{"compound": "CaMg5As4", "space_group": "P-3m1", "system": "(11-20) surface plane, 4.3 Å thick film", "method": "GGA-PBEsol", "theoretical smallest direct gap [eV]": 1.132}